Computed values

Within DFT-r2SCAN, Au2In6Sn (P-3m1) (P-3m1 order with 17% unlike pairs) is found to have a D_calc of 8.577 g/cm3, an avg. NN distance r_NN of 2.884 Å, a length of lattice vector a of 4.700 Å and a c lattice constant of 24.32 Å.
TiMoN (C2) was studied in DFT-r2SCAN (remark: doubtful: it includes the strain energy of another functional's geometry), where its E − E(I-4m2 ordering) equals -11.39 meV atom⁻¹.
ordered MoS1.5Se0.5 (R3m) (-1% biaxial strain in the (0001) plane) was studied in PBE+D3(BJ), where its strain-induced change in total energy equals 3.077 meV atom⁻¹ and its average in-plane stress (tensile positive) equals -2.697 GPa.
CsCl-type MgPd (Pm-3m) was studied in DFT-r2SCAN (remark: without LO-TO splitting), where its maximum zone-center phonon frequency (no LO-TO splitting) equals 243 1/cm.
Within DFT-PBEsol, TiNbAs2Cl2 (P2/m) is found to have a D_calc of 5.289 g/cm3, an avg. NN distance r_NN of 2.488 Å, a length of lattice vector a of 5.916 Å, a b-axis length of 3.231 Å, a c lattice constant of 6.018 Å and a conventional unit cell angle β of 99.32 °.
Within DFT (LDA), MoFeNi (P3m1) (remark: doubtful: it includes the strain energy of another functional's geometry) is found to have an enthalpy of formation of 0.2 eV/atom.
Within DFT-PBE, Mg2CdZnO4 (P4/mmm) (-2% biaxial strain in the (110) plane) is found to have a computed E_gap of 0.2 eV.
ordered Cd0.5Zn0.5S (P3m1) (+1.5% biaxial strain in the (0001) plane) was studied in DFT-PBE (remark: doubtful), where its average ε_∞ equals 6.099 and its directionally averaged long-wavelength refractive index equals 2.470.
MoCo2Al (Fm-3m) was studied in DFT (LDA), where its length of lattice vector a equals 5.758 Å, its D_calc equals 8.377 g/cm3 and its avg. NN distance r_NN equals 2.493 Å.
W4MoN5 (P-6m2) (+1.6% biaxial strain in the (0001) plane, other dimensions held) was studied in DFT-PBEsol (remark: doubtful), where its DOS near E_F (about ±0.2 eV) equals 0.570 states/eV per atom and its strain-induced change in total energy equals 12.83 meV atom⁻¹.
Mg2Pt3Zn (R-3m) was studied in MACE-MPA-0 (machine-learned potential), where its isotropic shear modulus μ (Hill approximation) equals 49.23 GPa, its polycrystalline Young's modulus (Hill) equals 130.6 GPa, its C11 equals 203.2 GPa, its C12 equals 81.37 GPa, its C13 equals 83.05 GPa and its C33 equals 232.0 GPa.
ordered TiSe0.5S0.5 (Imm2) (-1.5% biaxial strain in the (100) plane) was studied in DFT (LDA) (remark: doubtful), where its DOS near E_F (about ±0.2 eV) equals 0.189 states/eV per atom.